## GaIn4As3N2 (space group Imm2)
PET-OMat-S (machine-learned potential) results
arithmetic mean of the Voigt and Reuss shear moduli: 31.95 GPa
Hill-averaged Young's modulus: 83.09 GPa
highest Γ-point phonon frequency of the simulation cell: 532.7 cm⁻¹
mixing energy relative to GaIn4N5 and GaIn4As5 in the Imm2 structure: 105.4 meV per atom
Poisson's ratio (Hill): 0.300
hardness (Vickers, empirical estimate): 4.824 GPa

## ScPdCu (space group I4mm)
PET-MAD-S 1.6 (machine-learned potential) results
remark: without LO-TO splitting
highest Γ-point phonon frequency: 240 cm⁻¹

## half-Heusler ScPtSb (space group F-43m)
optB88-vdW results
cell volume per atom: 22.0 A^3/atom

## Nb3Ti2Mo (space group Amm2)
HSE06 results
D(E) averaged from about 0.2 eV below to about 0.2 eV above E_F: 1.034 states/eV per atom

## Ti4Cu3Hg (space group I4/mmm)
RPA@PBEsol results
remark: doubtful: it includes the strain energy of another functional's geometry
formation energy per atom: -0.02 eV atom⁻¹

## MgY2Te4 (space group R-3m)
BEEF-vdW results
remark: without LO-TO splitting
highest Γ-point phonon frequency: 228 cm⁻¹

## WCoPt (space group Imm2), +1% uniaxial strain along [010]
r²SCAN results
cell volume per atom: 13.7 A^3/atom

## Al2PAs (space group P-4m2), under 4 GPa
PBEsol results
lowest optical phonon frequency at Γ (imaginary shown as negative): 101.9 cm⁻¹
average κ_L at 300 K: 47.81 W/mK
in-plane (⊥ c) lattice thermal conductivity at 300 K: 49.34 W/mK
κ_ph ∥ c at 300 K: 44.76 W/mK
mean phonon thermal conductivity κ_ph at 300 K, excluding phonon-isotope scattering: 47.81 W/mK